Compound & Space group & System & Theory & Remark & Result \\
\hline
gaseous Si(NMe2)3 & - & name: tris(dimethylamido)silicon & binary-encounter-Bethe (BEB) theory on Hartree-Fock orbitals with an ωB97M-V threshold & not checked against measurements & electron-impact ionization rate constant (Maxwellian EEDF, Te = 2 eV) 1.4e-15 m³/s; electron-impact ionization rate constant (Maxwellian EEDF, Te = 3 eV) 7.2e-15 m³/s; electron-impact ionization rate constant (Maxwellian EEDF, Te = 5 eV) 3.8e-14 m³/s; electron-impact ionization rate constant (Maxwellian EEDF, Te = 10 eV) 1.8e-13 m³/s \\
amorphous Ga-Zn-O with Ga:Zn = 1:2 & - & Ga atom (bonded to 4 O; 3.00 Å from the defect) at interstitial H (charge -1; as a hydroxyl; nearest metals Zn at 2.4 Å, Ga at 2.5 Å, Zn at 2.5 Å, Zn at 2.5 Å and Ga at 3.0 Å) & LAK on r²SCAN geometries & such values missed their lab check; a learned potential made the glass; metals trap two of the electrons, and in HSE06 such forms are almost never as stable as charge +1; the sign means little, as η is near 1 & NQCC C_Q for Ga-71 10.2 MHz \\
gas-phase ion-pair formation e⁻ + InCl(NMe2)2 → InCl(NMe2)⁺ (as loosely held pieces) + NMe2⁻ + e⁻ & - & - & ωB97M-V//ωB97X-D3(BJ) & not checked against measurements & thermochemical reaction threshold ΔE(0 K) 7.06 eV \\
InGaZnO4 with an amorphous structure & - & Ga atom (neighbours O at 1.79, 1.83 and 1.88 Å; H at 1.64 Å; nearest metal Ga at 2.94 Å; 1.64 Å from the defect) at an O vacancy holding one H (charge -1; as H on metal; the missing O was bonded to 1 In, 2 Ga and 1 Zn; nearest metals Zn at 1.8 Å, Ga at 2.2 Å, Ga at 2.4 Å, In at 2.5 Å and Ga at 2.9 Å) & HSE06 ΔSCF on r²SCAN geometries & not checked against measurements; a learned potential made the glass; it may ionize in a larger cell; metals trap two of the electrons, and in HSE06 such forms are almost never as stable as charge +1; includes a lasting rearrangement of the glass; without the cell's charged background, about 0.2 eV higher per unit of positive charge & ΔBE(Ga 2p) relative to the Ga mean in the defect-free film 0.01 eV \\
α-PbO2-like TiO2 with 2 Ti → Sc and 1 O vacancy per 8-formula-unit cell & - & space group P1, fully optimized lattice, most stable atomic arrangement found & HSE06 on r²SCAN+rVV10 geometries & not checked against measurements; the α-PbO2-type cell is partly reconstructed; the α-PbO2-type cell's phonons weren't tested & theoretical band gap 4.29 eV \\
ferroelectric orthorhombic ZrO2 & - & Cr_{Zr} center & HSE06 & this method missed its lab check & most positive stable charge state 2 e; lowest stable charge state -2 e \\
bare W(110) & - & C atom (in C6H6N; bonded to H and 2 C, and to 2 W of the surface) of the adsorbed product of the step aniline → NHPh* + H* (aniline dissociates at a bond to H), coverage 0.88 per nm² & r²SCAN ΔSCF on r²SCAN+rVV10 geometries & its lab check passed, but had no case like this; the product may have lower forms & C 1s XPS peak position on a Fermi-referenced binding-energy scale calibrated with one measured line 284.46 eV \\
Y/Si co-doped ZrO2 (6.25/3.12 cat.%, antipolar o-phase, Pbca) with 1.56% of its O sites vacant for charge balance & - & fully relaxed, single Zr29Y2SiO63 SQS & HSE06 on r²SCAN+rVV10 geometries & not checked against measurements & theoretical band gap (counting any defect levels) 5.37 eV \\
gaseous GaH3(thf) & - & name: trihydrido(tetrahydrofuran)gallium & ωB97M-V without VV10//ωB97X-D3(BJ) & not checked against measurements & isotropic static electronic polarizability 12.7 Å^3 \\
Si & - & C_{i}–N_{i} complex, Cs-symmetric defect, net charge -1 & r2SCAN & - & average distance between the defect N and its 3 neighbouring Si atoms in a supercell of 64 lattice sites sampled at a single k-point 1.742 Å; average distance between the defect C and its 3 neighbouring Si atoms in a supercell of 64 lattice sites sampled at a single k-point 1.777 Å; total spin moment m_spin 0 μ_B \\
β-Ga2O3 & C2/m, monoclinic & In_{Ga} center, Ga(oct) site, charge state 0, [defect] = 1 × 10²⁰ cm⁻³, 300 K, Boltzmann transport in the RTA & HSE06 (partly with r²SCAN force constants) + T-matrix and Boltzmann transport & the same calculation in r2SCAN missed its lab check & phonon frequency at 50% cumulative lattice thermal conductivity 2.2 THz; phonon MFP at 50% thermal conductivity accumulation 73 nm \\
single Ir adatom at an Mn-substituted A-type step of Ir(111), with every second edge atom replaced by Mn & - & - & transition-state theory on r²SCAN+rVV10 with PBEsol's prefactor & this method missed its lab check on barriers; the adatom is metastable, as it's lower once it enters or rearranges the surface; the added element's arrangement is assumed; the prefactor is assumed, and may be tenfold off & exchange rate per path for step descent at 25 °C 3.9e+10 s⁻¹; exchange rate per path for step descent at 100 °C 9.2e+10 s⁻¹ \\
β-Si3N4 & P63/m & interstitial Hf, in the lowest form on its migration path & PBEsol & the supercell may bias an open shell's anisotropy; not checked against measurements & minimum principal component of the elastic dipole tensor, charge state +2, Fermi level at the valence band maximum (positive for expansion) 6.5 eV; elastic dipole tensor, middle principal component, q = +2, EF at VBM, positive if the defect expands the lattice 7.0 eV; P1 in the +2 charge state for EF = Ev (elastic dipole principal values ordered P1 ≥ P2 ≥ P3, positive for dilatation of the crystal) 7.0 eV \\
CH3Cl on Co(0001) & - & - & rev-vdW-DF2 & this method missed its lab check on binding energies & ΔG of adsorption at 200 °C and a pressure of 10 Pa, harmonic adsorbate model 0.61 eV; ΔG of adsorption at 300 °C and a pressure of 10 Pa, harmonic adsorbate model 0.82 eV; ΔG of adsorption at 400 °C and a pressure of 10 Pa, harmonic adsorbate model 1.02 eV \\
Pd5TlAs & P4/mmm & r2SCAN structure & LAK + Boltzmann transport with a constant mean free path & the same calculation in r2SCAN missed its lab check & apparent carrier concentration from the magnitude of the mean Hall coefficient at 295 K 2.69 ×10²² cm⁻³; μH/λ at 295 K (mean free path λ in nm) 0.705 cm²/Vs \\
Ru(0001) with 1 ML of H in fcc sites & - & surface Ru atom (bonded to 3 H and 9 Ru, and to N of the adsorbate; 0.3 Å above the adsorbate-free surface's top heavy atom) beside intact adsorbed NO, at a coverage of 0.99/nm² & r²SCAN ΔSCF on r²SCAN+rVV10 geometries & a bond of the surface opens & Ru 3d5/2 XPS peak position on a Fermi-referenced binding-energy scale calibrated with one measured line 280.06 eV; Ru 3d5/2 chemical shift referenced to the substrate's own Ru 3d5/2 line 0.07 eV; Ru 3d5/2 BE shift from the substrate line (initial-state part only) -0.07 eV; Ru 3d5/2 XPS shift due to final-state effects, measured from the substrate's own peak 0.14 eV \\
HfAl & Cmcm, orthorhombic & substitutional N (N_Al) in the off-centre configuration & r2SCAN & - & ΔV_rel, 192-site supercell -3.6 Å^3; nearest defect atom–Hf distance 2.08 Å; distance of the N defect atom from the centre of its site 1.11 Å \\
the gas-phase dissociative electron attachment e⁻ + CH2SH → HSCH + H⁻ & - & parent molecule: sulfanylmethyl radical & B2GP-PLYP-D3(BJ)//ωB97X-D3(BJ) & not checked against measurements & thermochemical reaction threshold ΔE(0 K) 3.25 eV \\
isolated neutral Mg–W atom pair & - & most stable electronic state found, E = 0 for the dissociated atoms & scalar-relativistic Hartree-Fock & not checked against measurements; lacks spin-orbit coupling, which matters here & interatomic potential energy U(r) at r = 2.6 Å 0.257 eV \\
gaseous WH2CpCl & - & - & ωB97X-D3(BJ) & - & total dipole moment 3.14 D \\
product complex of the gas-phase reaction HfCp2Cl2 + SiH(NH2)3 → HfHCpCl2 + Si(NH2)3(cyclo[CHCHCHCHCH]) & - & singlet; second reactant: a molecular model of a hydride on nitride; surface modeled: silicon nitride & ωB97X-D3(BJ) & - & r(Si–C) for the bond made in the reaction 1.89 Å; Si–C Mayer BO (bond made in the reaction) 0.96 \\
bare a-Al2O3 slab & - & reaction Al* + BCl3(g) → [1 B in Al's place]* + AlCl3(g) at a top Al atom (originally bonded to 3 O), surface area of 1.11 nm² per cell & rev-vdW-DF2//r²SCAN+rVV10 & not checked against measurements; one patch of a glass that a learned potential made & reaction energy for the conversion step -1.37 eV \\
amorphous-phase In2O3 & - & reaction In-O + HF → In-F + H-O of one molecule with one In-O bond, 3 typical bonds, averaged & r²SCAN+rVV10 & this method missed its lab check on reaction energies; a learned potential made the glass; the search is unsure in glasses with a metal; at some sites the attacked bond doesn't fully break & reaction energy ΔE referenced to the isolated molecule and the bare glass, negative if favorable -0.16 eV \\
gas-phase dissociation SnH(OMe)⁺ → SnH⁺ + OCH3 & - & - & ωB97M-V//ωB97X-D3(BJ) & not checked against measurements & D(0 K) 1.90 eV \\